Simulation summary

## LaRhAsO (space group No. 129)
MACE-MPA-0 (machine-learned potential) results
arithmetic mean of the Voigt and Reuss shear moduli: 42.06 GPa
Young's modulus (Voigt–Reuss–Hill average): 110.2 GPa
C11: 180.5 GPa
C12: 82.39 GPa
C13: 72.68 GPa
C33: 100.0 GPa

## Zr3GaO (space group No. 63)
SevenNet-0 (machine-learned potential) results
arithmetic mean of the Voigt and Reuss shear moduli: 41.44 GPa
Young's modulus (Voigt–Reuss–Hill average): 113.5 GPa
Poisson's ratio νH in the Hill approximation: 0.370
longitudinal sound speed in the polycrystalline material: 5.358 km s⁻¹
transverse sound velocity vt of the polycrystalline aggregate: 2.437 km s⁻¹
elastic-constant Debye temperature TD: 317.4 K

## Hf2Nb3TiC6 (space group C2/m)
PET-OMat-S (machine-learned potential) results
arithmetic mean of the Voigt and Reuss shear moduli: 173.7 GPa
Young's modulus (Voigt–Reuss–Hill average): 425.2 GPa
Poisson's ratio νH in the Hill approximation: 0.224
longitudinal sound speed in the polycrystalline material: 7.354 km s⁻¹
transverse sound velocity vt of the polycrystalline aggregate: 4.386 km s⁻¹
elastic-constant Debye temperature TD: 638.8 K

## CdZn2Se2Te (space group P3m1)
Stillinger-Weber (force field) results
arithmetic mean of the Voigt and Reuss shear moduli: 28.15 GPa
Young's modulus (Voigt–Reuss–Hill average): 73.44 GPa
C11: 111.4 GPa
C12: 47.18 GPa
C13: 38.05 GPa
C33: 96.37 GPa

## NbC (niobium carbide) (space group No. 187)
SevenNet-l3i5 (machine-learned potential) results
arithmetic mean of the Voigt and Reuss shear moduli: 137.3 GPa
Young's modulus (Voigt–Reuss–Hill average): 357.8 GPa
C11: 453.4 GPa
C12: 198.0 GPa
C13: 181.6 GPa
C33: 744.7 GPa
lab value: NbC (B1, Fm-3m): shear modulus = 188 GPa (300 K); NbC (Fm-3m): Young's modulus = 580 GPa

## Al8AsP3Sb4 (space group No. 5)
SevenNet-0 (machine-learned potential) results
arithmetic mean of the Voigt and Reuss shear moduli: 26.13 GPa
Young's modulus (Voigt–Reuss–Hill average): 69.55 GPa
highest zone-center phonon frequency of the computed cell: 383.1 cm^-1
E_mix (ref. Al2AsSb and Al2PSb, both I-42d): 2.282 meV atom⁻¹
Poisson's ratio νH in the Hill approximation: 0.331
empirically estimated Vickers hardness: 3.946 GPa

## Ca3Ni4In4 (space group No. 217)
PET-OMat-S (machine-learned potential) results
arithmetic mean of the Voigt and Reuss shear moduli: 22.03 GPa
Young's modulus (Voigt–Reuss–Hill average): 59.42 GPa
C11: 84.28 GPa
C12: 56.09 GPa
C44: 29.71 GPa
Poisson's ratio νH in the Hill approximation: 0.349

## La4In3GaO12 (space group No. 2)
SevenNet-l3i5 (machine-learned potential) results
arithmetic mean of the Voigt and Reuss shear moduli: 56.36 GPa
Young's modulus (Voigt–Reuss–Hill average): 149.6 GPa
highest zone-center phonon frequency of the computed cell: 591.8 cm^-1
E_mix (ref. LaInO3 and LaGaO3, both Pnma): 13.63 meV atom⁻¹
Poisson's ratio νH in the Hill approximation: 0.327
longitudinal sound speed in the polycrystalline material: 5.632 km s⁻¹

## SrLa4Pt4 (space group No. 87)
SevenNet-l3i5 (machine-learned potential) results
arithmetic mean of the Voigt and Reuss shear moduli: 11.22 GPa
Young's modulus (Voigt–Reuss–Hill average): 31.16 GPa
C11: 60.61 GPa
C12: 37.76 GPa
C13: 35.49 GPa
C33: 85.64 GPa

## Zr3TiTa6Si8 (space group No. 1)
MACE-MPA-0 (machine-learned potential) results
arithmetic mean of the Voigt and Reuss shear moduli: 107.5 GPa
Young's modulus (Voigt–Reuss–Hill average): 271.6 GPa
highest zone-center phonon frequency of the computed cell: 458.6 cm^-1
E_mix (ref. Ti2Ta3Si4 and Zr2Ta3Si4, both P21/c): 2.707 meV atom⁻¹
Poisson's ratio νH in the Hill approximation: 0.264
longitudinal sound speed in the polycrystalline material: 6.074 km s⁻¹

## TiPd4 (space group No. 87)
EAM (force field) results
arithmetic mean of the Voigt and Reuss shear moduli: 35.62 GPa
Young's modulus (Voigt–Reuss–Hill average): 99.07 GPa
C11: 190.9 GPa
C12: 125.7 GPa
C13: 138.3 GPa
C33: 172.8 GPa

## Ag3PTe4 (space group No. 31)
PET-OMat-S (machine-learned potential) results
arithmetic mean of the Voigt and Reuss shear moduli: 10.72 GPa
Young's modulus (Voigt–Reuss–Hill average): 29.37 GPa
highest zone-center phonon frequency of the computed cell: 289.8 cm^-1
Poisson's ratio νH in the Hill approximation: 0.369
longitudinal sound speed in the polycrystalline material: 2.997 km s⁻¹
transverse sound velocity vt of the polycrystalline aggregate: 1.365 km s⁻¹

## FeIr2Co4 (space group No. 38)
SevenNet-0 (machine-learned potential) results
arithmetic mean of the Voigt and Reuss shear moduli: 61.92 GPa
Young's modulus (Voigt–Reuss–Hill average): 170.1 GPa
highest zone-center phonon frequency of the computed cell: 262.6 cm^-1
E_mix (ref. Ir3Co4 and Fe3Co4, both I4/mmm): -46.20 meV atom⁻¹
Poisson's ratio νH in the Hill approximation: 0.374
longitudinal sound speed in the polycrystalline material: 4.808 km s⁻¹

## In3GaAl2P3Sb2As (space group No. 146)
PET-OMat-S (machine-learned potential) results
arithmetic mean of the Voigt and Reuss shear moduli: 25.60 GPa
Young's modulus (Voigt–Reuss–Hill average): 65.83 GPa
C11: 82.13 GPa
C12: 33.00 GPa
C13: 30.98 GPa
C33: 110.0 GPa

## NbV7B8 (space group C2)
PET-OMat-S (machine-learned potential) results
arithmetic mean of the Voigt and Reuss shear moduli: 216.5 GPa
Young's modulus (Voigt–Reuss–Hill average): 509.1 GPa
highest zone-center phonon frequency of the computed cell: 750.1 cm^-1
E_mix (ref. VB and NbB, both I41/amd): 33.22 meV atom⁻¹
Poisson's ratio νH in the Hill approximation: 0.176
longitudinal sound speed in the polycrystalline material: 9.674 km s⁻¹

## FrK2Ag3Bi2 (space group No. 166)
DFT (PBEsol) results
arithmetic mean of the Voigt and Reuss shear moduli: 11.31 GPa
Young's modulus (Voigt–Reuss–Hill average): 28.48 GPa
C11: 34.14 GPa
C12: 13.26 GPa
C13: 13.46 GPa
C33: 28.88 GPa